Computed values

## MnPt2Se6 (C2/m), sheet, 1 layer
hybrid DFT (HSE06) results
electron affinity: 4.83 eV

## Ba2HfOS3 (Immm), (010) surface, 5.0 Å film
TM results
electron affinity: 2.02 eV

## (100)-oriented ordered AlP0.25As0.5Sb0.25 surface (No. 121), t_film = 11.5 Å
SG4 results
electron affinity: 4.70 eV

## (110)-oriented B2NP surface (No. 26), t_film = 7.5 Å
HSE12 results
electron affinity: 3.63 eV

## (10-10)-oriented MgPb2Se3 surface (No. 164), t_film = 7.2 Å
DFT (r2SCAN) results
electron affinity: 3.63 eV

## (110)-oriented MgVO3 surface (No. 63), t_film = 18.6 Å
N12-SX results
electron affinity: 2.15 eV

## (100)-oriented SrTe2 surface (No. 140), t_film = 6.9 Å
mBEEF results
electron affinity: 3.88 eV

## (110)-oriented SrLaAuGe surface (No. 216), t_film = 5.3 Å
BEEF-vdW results
electron affinity: 2.89 eV